{"compound": "Au2In2SnSb", "space_group": "P-4m2, no. 115", "method": "DFT (PBEsol)", "formation enthalpy [eV/atom]": -0.1}